ytterbium nickel hydride YbNiH2 in P4/mmm / DFT (r2SCAN) / phonon-limited (1/ρ)(dρ/dT) at T = 300 K from r2SCAN: 0.486 % per K